Computed values

## AlN(10-10) surface with each top-layer Al capped by one NH2 and each top-layer N by one H, band of the N-C stretch of CH2 bonded to C and N (mixed with the N-C stretch of CH3 bonded to N; 2 modes per cell) at the reacting site after the step N-H* + Hf(NEtMe)4 → N-Hf(NEtMe)3* + HNEtMe, slab model with a cell area of 0.9 nm²
r2SCAN+rVV10 results
remark: noisy force constants; the product may have lower forms
Cartesian force constant between the bond's two atoms (along the bond): 18.3 eV/Å²
share of the named motion in the band: 38 %